Computed values

Crystal  Space group  System  Theory  Remark  Result
PdAg3Au3In5  #156  -  HSE06  -  theoretical bandgap 0.0 eV
Ba3Sc2O7  #139  -  SCAN+rVV10  -  mean atomic volume 16 Å3/atom
Sr3HfFe2O9  P4/mmm  -  HSE06  -  largest local spin magnetic moment μ_spin 3.721 μB
Ag2ZnGeS2Se2  #42  -  PBEsol  -  E_f -0.3 eV atom⁻¹
Ca4AsSe2Cl  #139  -  HSE06  -  theoretical bandgap 2.3 eV
W2Ru2Cu3Ni  #69  -  MACE-MPA-0 (machine-learned potential)  -  mean atomic volume 13 Å3/atom
B2PAs  #160  -  PBEsol  without LO-TO splitting  highest phonon wavenumber at q = 0 (without LO–TO splitting) 774 cm^-1
Rb2MnFeC6N6  #225  with the lattice vectors of Cs2MnFeC6N6  r²SCAN  doubtful: a control may not isolate what it is meant to, or may not be quite as described  avg. NN distance rNN 1.557 Å; mean distance between the rubidium site and the 24 closest atoms 3.594 Å